{"compound": "La5YAg6", "space_group": "Cmmm", "method": "r2SCAN", "yttrium electric field gradient (Vzz) [×10²¹ V/m²]": 0.65, "asymmetry parameter η of the Y EFG tensor": 0.90}
{"compound": "ScGe2TaO8", "space_group": "I-4m2", "method": "r2SCAN", "energy separation between the two highest valence bands [eV]": 0.08}
{"compound": "La6CoRh2Ir", "space_group": "R3", "method": "r2SCAN", "σ_abs/V for a small spherical nanoparticle in water at λ = 400–700 nm [μm²/μm³]": 14, "σ_abs/V for a small spherical nanoparticle in water at λ = 700–1350 nm [μm²/μm³]": 5.1}
{"compound": "Cr4WF12", "space_group": "I4/mmm", "method": "r2SCAN+U shifted to the HSE06 gap", "zero-frequency electronic refractive index": 1.53, "optical dielectric constant": 2.33, "n at 589 nm": 1.55, "Δn(λ → ∞)": 0.018, "birefringence at 589 nm": 0.012, "photon energy hν at the 1 per micron onset of direct absorption [eV]": 3.72}
{"compound": "Sc3Ir2", "space_group": "P-3m1", "method": "r2SCAN", "remark": "metallic, and in good metals electrons carry most of the heat", "Pugh's ratio B/G": 2.99, "longitudinal wave velocity [km s⁻¹]": 4.56, "shear sound velocity [km s⁻¹]": 2.19, "vm [km s⁻¹]": 2.47, "Debye temperature TD [K]": 273, "glass limit of κ_lat [W m⁻¹ K⁻¹]": 0.69}
{"compound": "YIr6Si4", "space_group": "P-6m2", "method": "r2SCAN", "σ_abs/V for a small spherical nanoparticle in water at λ = 400–700 nm [μm²/μm³]": 11, "σ_abs/V for a small spherical nanoparticle in water at λ = 700–1350 nm [μm²/μm³]": 4.9}
{"compound": "Nb5Ge", "space_group": "Cmmm", "method": "r2SCAN", "reflectivity (450 nm) [%]": 52, "reflectivity (550 nm) [%]": 57, "reflectivity (633 nm) [%]": 63, "reflectivity (650 nm) [%]": 64}
{"compound": "Ac2AsH2I", "space_group": "P-3m1", "method": "r2SCAN", "mn* parallel to the (001) plane [m_e]": 0.63, "electron effective mass along the c axis [m_e]": 0.32}
{"compound": "Ca4In2Al", "space_group": "R-3m", "method": "r2SCAN", "remark": "metallic, and in good metals electrons carry most of the heat", "Pugh's ratio B/G": 1.52, "longitudinal wave velocity [km s⁻¹]": 4.26, "shear sound velocity [km s⁻¹]": 2.52, "vm [km s⁻¹]": 2.79, "Debye temperature TD [K]": 265, "glass limit of κ_lat [W m⁻¹ K⁻¹]": 0.53}
{"compound": "Cs3Sm2HoTe6", "space_group": "C2/m", "method": "HSE06", "remark": "4f levels left out", "calculated smallest direct gap [eV]": 2.48, "calculated E_gap with SO coupling [eV]": 1.57, "calculated minimum direct band gap with spin-orbit coupling [eV]": 2.35}
{"compound": "Na3Ce2InS6", "space_group": "C2/m", "method": "HSE06", "calculated band gap Eg [eV]": 2.49}
{"compound": "Cu3GaGe", "space_group": "Pmmn", "method": "r2SCAN", "N(EF) [per eV per atom]": 0.26}
{"compound": "Li2P3", "space_group": "C2/m", "method": "r2SCAN", "mh* along [10−1] [m_e]": 0.82, "hole effective mass along [010] [m_e]": 1.3, "hole mass along an axis tilted 15° from [101] [m_e]": 2.6}
{"compound": "ZrTi3Sb2", "space_group": "Pmc21", "method": "r2SCAN", "largest local spin moment inside an integration sphere [μ_B]": 0.82, "splitting between spin-up and spin-down bands averaged over the top 1 eV of filled states [eV]": 0.026, "splitting between spin-up and spin-down bands averaged over the bottom 1 eV of empty states [eV]": 0.024}
{"compound": "Y2AgAu4Ga3", "space_group": "P-4m2", "method": "r2SCAN", "average volume per atom [Å³/atom]": 20.0}
{"compound": "BaZnMnF6", "space_group": "P312", "method": "r2SCAN+U", "bulk elastic modulus [GPa]": 63}
{"compound": "Ti8FeAu3", "space_group": "P4/mmm", "method": "r2SCAN", "reflectivity (450 nm) [%]": 57, "reflectivity (550 nm) [%]": 61, "reflectivity (633 nm) [%]": 61, "reflectivity (650 nm) [%]": 60}
{"compound": "Mg6VH16", "space_group": "Fm-3m", "method": "r2SCAN", "average volume per atom [Å³/atom]": 8.9}
{"compound": "MgAg8Al2", "space_group": "C2/m", "method": "r2SCAN", "elastic tensor component C11 [GPa]": 152, "elastic tensor component C12 [GPa]": 94.6, "elastic tensor component C13 [GPa]": 54.6, "elastic tensor component C22 [GPa]": 119, "elastic tensor component C23 [GPa]": 91.7, "elastic tensor component C33 [GPa]": 156}
{"compound": "NaSr2SbO", "space_group": "P4/mmm", "method": "HSE06", "calculated smallest direct gap [eV]": 0.99, "calculated E_gap with SO coupling [eV]": 0.87, "calculated minimum direct band gap with spin-orbit coupling [eV]": 0.87}
{"compound": "La3LuBeS7", "space_group": "P63", "method": "HSE06", "calculated band gap Eg [eV]": 2.34}
{"compound": "AgNbS2", "space_group": "P63/mmc", "method": "r2SCAN", "CIE 1976 lightness": 66, "CIE a*": 8, "CIE b*": 6, "C* (CIELAB color)": 10}
{"compound": "Rb2TlRuCl6", "space_group": "I4/m", "method": "r2SCAN+rVV10", "magnitude of the Ru spin magnetic moment with spin-orbit coupling [μ_B]": 0.71}
{"compound": "Hf8N5", "space_group": "P-4m2", "method": "r2SCAN", "remark": "metallic, and in good metals electrons carry most of the heat", "Pugh's ratio B/G": 2.31, "longitudinal wave velocity [km s⁻¹]": 5.00, "shear sound velocity [km s⁻¹]": 2.62, "vm [km s⁻¹]": 2.93, "Debye temperature TD [K]": 360, "glass limit of κ_lat [W m⁻¹ K⁻¹]": 0.97}
{"compound": "Sb2O(SO4)(TeO3)", "space_group": "P-1", "method": "r2SCAN + spin-orbit coupling", "spin splitting of the valence band [meV]": 0.00, "VB spin-splitting coefficient α [eV Å]": 0.00, "SOC-induced conduction-band spin splitting [meV]": 0.00, "spin-splitting strength α in the conduction band [eV Å]": 0.00}
{"compound": "MgZr6Zn23", "space_group": "Fm-3m", "method": "r2SCAN", "n(Zr 4d) per atom summed over filled states": 3.9, "occupied Zr 4d band centre relative to EF [eV]": -1.85, "n(Zn 3d) per atom summed over filled states": 10, "occupied Zn 3d band centre relative to EF [eV]": -7.56}
{"compound": "ScCoRuSi2", "space_group": "I-4m2", "method": "r2SCAN", "ε2^inter(0.5 eV)": 25, "ε2^inter(0.75 eV)": 35, "ε2^inter(1 eV)": 15, "ε2^inter(1.25 eV)": 16, "ε2^inter(1.5 eV)": 20, "ε2^inter(2 eV)": 16}
{"compound": "CaYAgSe2S", "space_group": "Cmcm", "method": "r2SCAN", "⟨V_Bader⟩(Ag) [Å³]": 19.5, "⟨V_Bader⟩(Ca) [Å³]": 14.6, "⟨V_Bader⟩(Y) [Å³]": 14.8, "⟨V_Bader⟩(Se) [Å³]": 32.6, "⟨V_Bader⟩(S) [Å³]": 26.5}
{"compound": "NiSn6Bi", "space_group": "C2/m", "method": "r2SCAN", "PDOS(EF) of nickel 3d orbitals per eV per atom of Ni": 0.33, "PDOS(EF) of tin 5s orbitals per eV per atom of Sn": 0.063, "PDOS(EF) of tin 5p orbitals per eV per atom of Sn": 0.38, "PDOS(EF) of bismuth 6s orbitals per eV per atom of Bi": 0.053, "PDOS(EF) of bismuth 6p orbitals per eV per atom of Bi": 0.20}
{"compound": "FeO(SO4)", "space_group": "C2/c", "method": "r2SCAN + spin-orbit coupling", "MCA constant [MJ/m³]": 0.72, "magnetic anisotropy ΔE [meV per magnetic atom]": 0.37}
{"compound": "YAg2AsSe4", "space_group": "P2/m", "method": "r2SCAN shifted to the HSE06 gap", "refractive index nearly perpendicular to (100) at a wavelength of 589 nm": 4.88, "589 nm refractive index for polarization 5° off the c-axis": 5.64, "RI at 589 nm (along b)": 6.06}
{"compound": "Na3AmBr6", "space_group": "R3", "method": "r2SCAN+rVV10", "Bader partial charge averaged over Na sites [e]": 0.88, "Bader partial charge averaged over Am sites [e]": 1.90, "Bader partial charge averaged over Br sites [e]": -0.75}